First-principles data

When one N2 molecule in CaMgSi2O6 (amorphous) (at one cell's bottleneck, in a ring of 2 Mg, 4 Si and 6 O atoms, centred 1.74 Å from the nearest atom of the undisturbed glass, closest contact N to Mg 2.38 Å, at the transition state) is calculated with r²SCAN+rVV10 (remark: a learned potential made the glass; bonds of the glass change), the harmonic wavenumber of the guest with the glass held still (highest mode) is 2440 cm-1, the harmonic wavenumber of the guest with the glass held still (2nd highest mode) is 340 cm-1, the harmonic wavenumber of the guest with the glass held still (3rd highest mode) is 300 cm-1, the harmonic wavenumber of the guest with the glass held still (4th highest mode) is 270 cm-1 and the harmonic wavenumber of the guest with the glass held still (5th highest mode) is 220 cm-1.
We ran PBEsol on the band of the C-C stretch of CH3 bonded to C (mixed with the rock of CH3 bonded to C; skeletal bend at C bonded to three C and N; the highest in wavenumber of 3 such; 4 modes per cell) at the reacting site after the step Si-H* + Mo(NtBu)2(NMe2)2 → Si-Mo(NtBu)2(NMe2)* + HNMe2 on H-saturated Si(100)-2×1 (two H per dimer, one on each Si) (1.2 nm² cell) (remark: not checked against measurements; the product may have lower forms; rough, from few k-points) and found that its infrared intensity (per cell, summed over both in-plane directions) is 200 km/mol.
When the gas-phase protolysis Mo(CH2CHCH2)Cp(CO)2 + (CH3)3CNH2 → Mo((CH3)3CNH)Cp(CO)2 + CH3CHCH2 is calculated with ωB97X-D3(BJ), the reaction entropy at 298 K and 1 bar is 15.8 J/(mol K) and the zero-point contribution to the reaction enthalpy is -5.6 kJ/mol.
We ran HSE06 ΔSCF on r²SCAN geometries on Ge on Zr's site next to Nb on Zr's site in monoclinic ZrO2 [P21/c] (charge +1, atom: Nb with 7 O at 1.92 to 2.32 Å, part of the defect) (remark: such values missed their lab check, which had only other elements) and found that its core-level Nb 3d binding-energy shift (relative to Nb on Zr's site at charge +1) is -0.24 eV.
We ran LAK on r²SCAN geometries on the nearest metal to an H on metal at an O vacancy holding one H (charge +1) in a-InZnO (In:Zn = 1:1) (remark: such values missed their lab check, which had only other elements; a learned potential made the glass; some sites include a lasting rearrangement of the glass) and found that its size of the quadrupole coupling C_Q of ¹¹⁵In (mean over 7 sites where that is In) is 205 MHz, its size of the quadrupole coupling C_Q of ¹¹⁵In (lowest of 7 sites where that is In) is 146 MHz, its size of the quadrupole coupling C_Q of ¹¹⁵In (highest of 7 sites where that is In) is 256 MHz, its scatter (1σ) of the size of the quadrupole coupling C_Q of ¹¹⁵In (over 7 sites where that is In) is 43 MHz, its size of the quadrupole coupling C_Q of ¹¹⁵In (mean over the 4 sites where it's bonded to 4 O and 1 H) is 210 MHz and its size of the quadrupole coupling C_Q of ¹¹⁵In (mean over the 3 sites where it's bonded to 5 O and 1 H) is 197 MHz.
When the band of the up-and-down vibration of H bonded to three Ru (one mode per cell) at the reacting site after the step NMe2* → MeN=CH2* + H* (earlier: NMe2 is adsorbed alone) on clean Ru(0001) surface (1.0 nm² cell) is calculated with rev-vdW-DF2 (remark: not checked against measurements; the product may have lower forms), the infrared intensity (per cell, field normal to the surface) is 0.0 km/mol.
We ran transition-state theory on rev-vdW-DF2//r²SCAN+rVV10 on the reaction Ga(C2H5)2* → GaC2H5* + H* + C2H4(g) (β-hydride elimination; the group's β H atom goes to a surface Ga atom that is three or more bonds from its site) at two bonded surface atoms (Ga-H and P-Ga(C2H5)2) on otherwise clean GaP(110) (1.25 nm² cell) (remark: not checked against measurements; the products lie above the transition state) and found that its log10 of the rate constant of crossing the barrier in s⁻¹ (400 °C) is 4.4, its log10 of the rate constant of crossing the barrier in s⁻¹ (550 °C) is 5.9 and its log10 of the rate constant of crossing the barrier in s⁻¹ (700 °C) is 6.9.
We ran PBE0-D3(BJ) on r²SCAN+rVV10 geometries on the reaction Zn-O + HF → Zn-F + H-O of one molecule with one Zn-O bond in amorphous ZnSnO3 (at one 2 Å bond picked for a low transition state and for a low product, with the attacked Zn bonded to 4 O, and the leaving O to 1 Zn and 2 Sn at angles of 102° and 117° to the bond) (remark: a learned potential made the glass) and found that its calculated gap of the cell at Γ (before the molecule comes) is 3.13 eV.
When the removal of one surface atom as H2O(g) on reconstruction of the F-bearing fluorinated (-111) facet of m-HfO2, after HF adsorption (6.1 molecules nm⁻²) (1.31 nm² cell) is calculated with r²SCAN+rVV10 (remark: not checked against measurements; a rebuilt layer, which a real surface needn't reach; an upper bound), the removal energy (at the easiest site found, with any ligands taken from the surface) is 1.32 eV.
When the transition state for diffusion of O into the Si-terminated C49-TiSi2(021) surface (axes a < c < b, the most weakly bound atom of an adsorbed layer of 9.8 O atoms/nm² (8 per cell), with the others left on the surface, between its most stable site on the surface and that up to 2.37 Å deep) is calculated with rev-vdW-DF2 (remark: the real surface would probably be partly covered by its own adatoms; the layer reconstructs the surface, and other reconstructions may be lower; the highest saddle may be that of a move along the surface), the largest displacement of a host atom (in the cell, from all its O atoms together) is 0.96 Å and the strain energy of the host lattice (in the cell, from all its O atoms together) is 3.48 eV.
We ran LAK on r²SCAN geometries on an In atom (bonded to 6 O at 2.07 to 2.32 Å) in a-InGaO (In:Ga = 2:1) (defect-free, quenched sample 7) (remark: such values missed their lab check, which had only other elements; a learned potential made the glass) and found that its quadrupole coupling C_Q of ¹¹⁵In is 221 MHz.
When Zr substituting for one Si atom at a depth of 2.5 Å in Si-terminated tetragonal WSi2(112) is calculated with BEEF-vdW on rescaled rev-vdW-DF2 geometries (remark: the same calculation in rev-vdW-DF2 missed its lab check on pure metals; metastable, as a structure with a displaced host atom lies lower), the substitution energy (Zr taken from solid Zr, Si returned to solid Si) is 1.26 eV and the segregation energy (from the like site 4.4 Å deep, negative if this site is favored) is -0.20 eV.